Computed values

HSE06 predicts that a (100)-oriented Ga2Ru2La2C surface in C2/m (film thickness 12.9 Å) has an average DOS within approximately ±0.2 eV of the Fermi level of 0.443 states/eV per atom.